{"compound": "(101) surface of α-cristobalite SiO2 with 4.9 NH2 groups per nm²", "system": "band of the antisymmetric Hf-Cl stretch of Cl bonded to Hf (mixed with the symmetric Hf-N stretch of NH2 bonded to Hf and Si; one mode per cell) at the reacting site after the step N-H* + HfCl4 → N-HfCl3* + HCl, simulation cell of 1.6 nm²", "method": "HSE06-D3(BJ)", "remark": "not checked against measurements; one of several forms of this termination; the product may have lower forms; less sure, as it couples to atoms that were held", "integrated IR absorption intensity per cell, polarised along the surface normal [km/mol]": 10}
{"compound": "Si(100)-(2×1), with one OH and one H on each dimer, and every OH on the same side of the row", "system": "band of the bend of SiH bonded to three Si (2 modes per cell) at the reacting site before the step O-H* + HfCl4 → O-HfCl3* + HCl, 1.2 nm² cell", "method": "r2SCAN+rVV10", "remark": "not checked against measurements", "integrated IR absorption intensity per cell, polarised along the surface normal [km/mol]": 0.9}